## tetragonal rutile SnO2, zinc-on-tin substitution, charge 0, spin 1, about C2v symmetry, nucleus: Sn with 6 O at 2.03 to 2.08 Å, 3.59 Å from the atom with the most spin, mean of 4 alike
r²SCAN on HSE06 geometries results
remark: a lower, rearranged state exists; the isotropic part lacks core polarization
isotropic ¹¹⁹Sn hyperfine coupling constant A_iso: 18.2 MHz
¹¹⁹Sn dipolar hyperfine coupling T (A∥ = a_iso + 2T): -0.50 MHz